Task: estimate the rev-vdW-DF2 result for the point defect Cuᵢ× in Cl5 I1 Mg3 (P31m) (27-atom cell).
Answer: cell spin magnetic moment 0.999 μB and largest on-site spin moment 0.264 μB

Task: estimate the r2SCAN+rVV10 result for the point defect P_Se in S1 Se1 Sn1 (P2/m) (1 in 8).
Answer: cell spin magnetic moment 1 μB and largest on-site spin moment 0.364 μB